| Formula | System | Functional | Remark | Arrhenius activation energy of desorption of the gaseous product (250 °C) [eV] | Log10 of the rate constant of desorption of the gaseous product in s⁻¹ (250 °C) |
|---|---|---|---|---|---|
| a-SiO$_2$ slab with 4.1 surface OH per nm² | reaction O-H* + Ta(NtBu)(NMe2)3 → O-Ta(NtBu)(NMe2)2* + HNMe2 (Ta(NtBu)(NMe2)3 = (tert-butylimido)tris(dimethylamido)tantalum), 1.45 nm² periodic slab, gas held at 10 Pa | transition-state theory on optB88-vdW//r²SCAN+rVV10 | not checked against measurements; one patch of a glass that a learned potential made; the slab has a lower form | 0.66 | 11.9 |